Calculations on the reaction CH2* → CH* + H* on Ru(10-11) with optB88-vdW//rev-vdW-DF2 (remark: the same calculation in rev-vdW-DF2 missed its lab check) yield an activation barrier from the adsorbed reactant of 0.16 eV. With rev-vdW-DF2, we obtain for SiH2N(CH3)2(a) → N(CH3)2(a) + SiH2(a) on the molybdenum (321) surface (remark: this method missed its lab check) an activation barrier from the adsorbed reactant of 0.35 eV.